Computed values

At the revPBE level, a nanosheet of NbMoSe4 shows a density of states within about 0.2 eV of the Fermi energy of 0.621 states/eV per atom.